DFT results

* a-HfO2 slab with 6.7 surface OH per nm², reaction HfCl4 → HfCl3* + Cl* at a full inhibitor layer of dichlorodimethylsilane (bound by SiMe2Cl2 + H* → SiC2H6Cl* + HCl; 3.3 per nm²), less one molecule per cell,, 1.19 nm² slab cell, gas phase at 10 Pa: transition-state theory on rev-vdW-DF2//r²SCAN+rVV10 (remark: not checked against measurements; an unconfirmed saddle; one patch of a glass that a learned potential made; with estimated vibrations) base-10 logarithm of the unimolecular rate constant from the adsorbed state in s⁻¹ at 250 °C -0.6